[r2SCAN molecular dynamics] cubic carborundum (No. 216), C primary knock-on atom (PKA), struck atom bonded to 4 Si, 184 atoms per cell, 0 K, momentum transfer along [0.32 -0.48 1], 26° off the direction to a bonded atom, Si lying 1.7 Å downrange at a lateral offset of 0.8 Å (remark: not checked against measurements): threshold displacement energy (for any lasting damage) = 37.4 eV, threshold displacement energy (for a Frenkel pair, not necessarily of the struck atom) = 37.4 eV
[r2SCAN molecular dynamics] cubic elemental silicon (No. 227), Si primary knock-on atom (PKA), struck atom bonded to 4 Si, 144 atoms per cell, 0 K, momentum transfer along [-1 0.03 0.54], 40° off the direction to a bonded atom, Si lying 3.7 Å downrange at a lateral offset of 1.1 Å (remark: not checked against measurements; the damage lies in a narrow window, as a stronger kick left none; may be too low, as the damage wasn't relaxed): threshold displacement energy (for any lasting damage) = 23.7 eV, threshold displacement energy (for a Frenkel pair, not necessarily of the struck atom) = 34.2 eV